Calculated properties

Calculations on cinnabar mercury telluride with HSE06 with spin-orbit coupling yield a HSE06+SOC band gap of 0.90 eV, a HSE06 spin splitting at the valence band maximum of 54 meV, a Rashba parameter at the valence band maximum (HSE06) of 0.68 eV Å, a HSE06 VB-edge uniaxial spin fraction of 41 %, an overall weight of one spin axis in the VB-edge spin texture with the HSE06 hybrid functional of 41 % and a HSE06 spin splitting at the conduction band minimum of 4 meV. Experiment gives HgTe (F-43m) a band gap of 0.0 eV (300 K). With DFT (r2SCAN), we obtain for B2C2Th (P4/mbm, #127) an atomic volume of 11 Å³/atom. Calculations on C2NTi4 (P2/c, #13) with DFT (r2SCAN) yield a formation energy of -1.3 eV atom⁻¹. Calculations on Cu3Mn2Si (P6_3/mmc, #194) with DFT (r2SCAN) yield an atomic volume of 13 Å³/atom. Calculations on Li6GdAg3 (C2/m) with DFT (r2SCAN) yield a formation energy of -0.1 eV atom⁻¹. Calculations on F4H2OP2 (P-1, #2) with r2SCAN+rVV10 yield an atomic volume of 14 Å³/atom. With DFT (r2SCAN), we obtain for Sm2O3 (P-3m1) a mass density of 7.87 g/cm³ and an E_compound − E_competing phases of 17 meV per atom. Experimentally, Sm2O3 (monoclinic, C2/m) has a density of 7.43 g/cm³. With DFT (r2SCAN), we obtain for F8Li5Na3 (F222, #22) an atomic volume of 10 Å³/atom. Calculations on KCaMnO4 (Fdd2) with DFT (r2SCAN) yield a mass density of 3.13 g/cm³, an E_compound − E_competing phases of 24 meV per atom and an E_coh per atom of 4.80 eV atom⁻¹. Calculations on AsB2NaO6 (P-31c, #163) with DFT (r2SCAN) yield a mass density of 3.64 g/cm³, an E_compound − E_competing phases of 34 meV per atom and an E_coh per atom of 5.41 eV atom⁻¹. Calculations on Ba2ZrO4 (I4/mmm) with r2SCAN+rVV10 yield a mass density of 6.04 g/cm³, an E_compound − E_competing phases of 27 meV per atom and an E_coh per atom of 6.54 eV atom⁻¹. Calculations on Th2AlH4 (I4/mcm) with DFT (r2SCAN) yield a formation energy of -0.5 eV atom⁻¹. Calculations on PdCrO4 (Cmmm) with DFT (r2SCAN) yield a largest site-resolved magnetic moment of 1.56 Bohr magnetons, a net magnetization of 0.00 T and an energy of the lowest non-ferromagnetic order relative to the ferromagnetic state of -21 meV per magnetic atom. Calculations on Mo2Si6V (C222, #21) with DFT (r2SCAN) yield an atomic volume of 13 Å³/atom. Calculations on As4HgLi4Mg3 (P-43m, #215) with PBEsol, fully quasi-harmonic yield a direction-averaged CLTE (PBEsol, full QHA, T = 300 K) of 18.6 ×10⁻⁶ K⁻¹. With DFT (r2SCAN), we obtain for CaMg4ZnP4 (P3m1) a calculated Eg of 1.6 eV.